DFT results

crystal  symmetry  theory  net spin magnetic moment including spin–orbit interaction [μB per formula unit]
Np3KCs2S8  R3m, no. 160  r²SCAN+rVV10  7.62
Pu4NaO12  P-1, no. 2  r²SCAN+U  6.68